V4AgS8 (I-4m2); r2SCAN+D3(BJ); volume 17 Å³/atom
K2Pd3Se4 (Fmmm); DFT (PBEsol); hole mass (harmonic mean over directions) 0.674 m_e; shear modulus (Hill average) 8.25 GPa; Young's modulus (Hill average) 22.05 GPa; Poisson's ratio (Hill average) 0.337; longitudinal speed of sound in a polycrystal 2.521 km/s
Ca2La3Ir2 (110) surface (C2/m, monoclinic), film 7.5 angstroms in thickness; TASK; work function 2.2 eV
LaAgSeTe (R-3m, rhombohedral), neutral V_Ag, 32 atoms per supercell, pure elements as reference; HSE06 hybrid DFT (remark: doubtful: it includes the strain energy of another functional's geometry); defect formation energy 1.1 eV
Zr3Co2Ga4 (P-6), Ir substituting for Co (next to 3 Ga and 6 Zr), 1 in 6; r2SCAN meta-GGA; substitution energy -1.2 eV
HfSnS2Te2 (P-3m1, trigonal), Se_S, 1 out of 8; optB88-vdW (remark: doubtful: it includes the strain energy of another functional's geometry); substitution energy 0.2 eV
SrCaCuSb (I-4m2, tetragonal); optB88-vdW; elastic Debye temperature 242.2 K
ZrO2 (P42/nmc), Lu substituting for Zr, 1 in 8; DFT (PBEsol); net spin moment of the cell 0.906 μB; largest spin moment on one atom 0.053 μB